First-principles data

* S2 Zr1 (No. 227): r2SCAN heat capacity per unit mass at constant volume and 298 K 0.436 J/(g K)
* Si1 V1 Zr1 (No. 129): r2SCAN (remark: without LO-TO splitting) highest phonon wavenumber at q = 0 (without LO–TO splitting) 383 cm^-1
* TiTaO4 (I41md): r2SCAN+U average linear thermal expansion coefficient at 200 K 2.2 ppm/°C, average linear thermal expansion coefficient at 300 K 3.4 ppm/°C, average linear thermal expansion coefficient at 400 K 4.0 ppm/°C, average linear thermal expansion coefficient at 500 K 4.3 ppm/°C, average linear thermal expansion coefficient at 700 K 4.7 ppm/°C, average linear thermal expansion coefficient at 1000 K 4.9 ppm/°C
* Fe2 O12 Se3 (No. 14): r2SCAN+U and HSE06 high-frequency dielectric constant 3.44, ionic dielectric constant 6.85, refraction index 1.85, optical birefringence 0.031, below-gap reflectance 0.090, electronic polarizability α$_e$ 24.7 Å³ per formula unit
* Ag5 F2 O4 V1 (No. 38), electrons: HSE06 + SOC Seebeck coefficient (1e+18 cm⁻³ doping, 300 K) -534 μV K⁻¹, Seebeck coefficient (1e+19 cm⁻³ doping, 300 K) -337 μV K⁻¹, Seebeck coefficient (1e+20 cm⁻³ doping, 300 K) -152 μV K⁻¹, Seebeck coefficient (1e+21 cm⁻³ doping, 300 K) -36 μV K⁻¹
* F6 Mg1 Ni1 (No. 148), temperature: 600 K: r2SCAN+U frequency at which the normalised accumulated lattice thermal conductivity reaches 50% 77 cm^-1, frequency at which the normalised accumulated lattice thermal conductivity reaches 90% 240 cm^-1
* HgCdTe2 (Cm): r2SCAN+rVV10 mean Hg on-site force constant 62 N/m, mean Cd on-site force constant 76 N/m, mean Te on-site force constant 103 N/m
* C2 Mn1 O6 (No. 14), temperature: 600 K: r2SCAN+U frequency at which the normalised accumulated lattice thermal conductivity reaches 50% 83 cm^-1, frequency at which the normalised accumulated lattice thermal conductivity reaches 90% 249 cm^-1
* O6 Sr2 Y1 Zr1 (No. 14): r2SCAN F$_{vib}$ including zero-point energy at 50 K 47 meV atom⁻¹, F$_{vib}$ including zero-point energy at 100 K 45 meV atom⁻¹, F$_{vib}$ including zero-point energy at 200 K 30 meV atom⁻¹, F$_{vib}$ including zero-point energy at 298 K 7 meV atom⁻¹, F$_{vib}$ including zero-point energy at 600 K -104 meV atom⁻¹, F$_{vib}$ including zero-point energy at 1000 K -308 meV atom⁻¹
* AgZnPS4 (Pna21): r2SCAN (remark: signs depend on the cell's orientation) piezoelectric strain constant d15 -5.5 pC/N, piezoelectric strain constant d24 -6.7 pC/N, piezoelectric strain constant d31 -1.9 pC/N, piezoelectric strain constant d32 -2.3 pC/N, piezoelectric strain constant d33 3.2 pC/N
* Bi1 In1 Ir1 O6 (No. 163), temperature: 300 K: r2SCAN frequency ω at which the normalized cumulative κ$_L$ of 100 nm grains reaches 50% 57 cm^-1, frequency ω at which the normalized cumulative κ$_L$ of 100 nm grains reaches 90% 299 cm^-1
* Cd1 Mg1 Se2 (No. 156), temperature: 300 K: r2SCAN+rVV10 lattice thermal conductivity along the a axis within a single 100 nm grain 4.6 W/m-K, lattice thermal conductivity κ$_L$ of an individual 100 nm crystallite along the b axis 4.6 W/m-K, κ$_L$ ∥ c (within one 100 nm grain) 3.1 W/m-K
* Cd1 Mg1 Te2 (No. 8): r2SCAN n for E ∥ (θ = 55° from z, φ = 0° from x) 2.450, n for E ∥ (θ = 35° from z, φ = 180° from x) 2.454, index of refraction for b-polarized light 2.468
* O1 Sc3 Zn1 (No. 221): r2SCAN free-carrier plasma frequency 3.0 eV, v$_F$,rms 0.37 ×10⁶ m/s, total density of states at E$_F$ (spin up + spin down) 0.42 per eV per atom, electron-phonon interaction constant λ$_{el}$-ph 0.20, electron–phonon transport coupling constant λ$_{tr}$ 0.22, phonon energy at 50% of the integrated transport EPC strength λ$_{tr}$ 27 meV
* YBiV2O8 (I-4m2): r2SCAN Frohlich constant for electrons 3.72, electron polaron binding energy E$_p$ 203 meV, electron polaron effective mass 3.7 m₀, dimensionless Fröhlich hole–phonon coupling constant 3.50, polaron binding energy for holes 190 meV, polaron effective mass m$_p$* (holes) 3.0 m₀
* Bi1 Se1 Te1 (No. 12), temperature: 600 K: r2SCAN+rVV10 frequency at which the normalised accumulated lattice thermal conductivity reaches 50% 25 cm^-1, frequency at which the normalised accumulated lattice thermal conductivity reaches 90% 61 cm^-1
* Cu2 F6 In1 (No. 58): r2SCAN root-mean-square displacement of Cu along one axis at 0 K 0.049 Å, root-mean-square displacement of In along one axis at 0 K 0.040 Å, root-mean-square displacement of F along one axis at 0 K 0.069 Å
* orthorhombic Y$_2$W$_3$O$_{12}$: r2SCAN Frohlich constant for electrons 4.71, electron polaron binding energy E$_p$ 276 meV, dimensionless Fröhlich hole–phonon coupling constant 10.1, average energy of the polar longitudinal-optic modes 55 meV
* Bi2 O1 Se2 (No. 36), electrons: r2SCAN + SOC (remark: The undoped crystal's own electrons and holes change the coefficient by 10 μV/K or more up to 10¹⁸ per cm³ at 900 K, and the second set's often at heavier doping and lower temperature too. Those values hang on the gap, and on giving electrons and holes the same relaxation time. r2SCAN usually makes a gap too narrow. HSE06 gives these bands a gap of 0.79 eV) maximum PF/τ at 300 K 5.0 ×10¹⁰ W/(m K² s), maximum PF/τ at 600 K 17 ×10¹⁰ W/(m K² s), maximum PF/τ at 900 K 29 ×10¹⁰ W/(m K² s)
* Al1 As2 Li3 Mo2 O14 (No. 2): r2SCAN high-frequency dielectric constant 3.62, ionic dielectric constant 11.5, refraction index 1.90, optical birefringence 0.238, below-gap reflectance 0.097, electronic polarizability α$_e$ 27.3 Å³ per formula unit
* C2H6KN4O4P (Fdd2), holes: HSE06 + SOC (remark: The holes are so heavy that they may hop rather than move in bands, which the calculation assumes) maximum PF/τ at 300 K 5.3 ×10¹⁰ W/(m K² s), maximum PF/τ at 600 K 4.3 ×10¹⁰ W/(m K² s), maximum PF/τ at 900 K 4.1 ×10¹⁰ W/(m K² s)
* LaSi3N5 (P212121): r2SCAN average linear thermal expansion coefficient at 1000 K 6.0 ppm/°C, average linear thermal expansion coefficient at 1300 K 6.1 ppm/°C
* half-Heusler MgCuBi (No. 216), holes: r2SCAN + SOC (remark: The undoped crystal's own electrons and holes change the coefficient by 10 μV/K or more up to 10²¹ per cm³ at 300 K, up to 10²¹ at 600 K and up to 10²¹ at 900 K, and the second set's often at heavier doping and lower temperature too. Those values, of which some even have their sign reversed, hang on the overlap, and on giving electrons and holes the same relaxation time. r2SCAN can close a real gap. HSE06 gives these bands no gap) Seebeck coefficient (1e+18 cm⁻³ doping, 600 K) -7 μV K⁻¹, Seebeck coefficient (1e+19 cm⁻³ doping, 600 K) -7 μV K⁻¹, Seebeck coefficient (1e+20 cm⁻³ doping, 600 K) -6 μV K⁻¹, Seebeck coefficient (1e+21 cm⁻³ doping, 600 K) -1 μV K⁻¹
* NaPr2RuO6 (P21/c): r2SCAN distance between the nearest ruthenium and oxygen atoms 1.95 Å, distance between the nearest sodium and oxygen atoms 2.24 Å, distance between the nearest praseodymium and oxygen atoms 2.37 Å